zinc tin antimonide [I-42d, No. 122] by HSEsol+SOC -> calculated lowest direct band-gap energy E_dir 0.350 eV [observed: band gap = 0.4 eV (chalcopyrite)]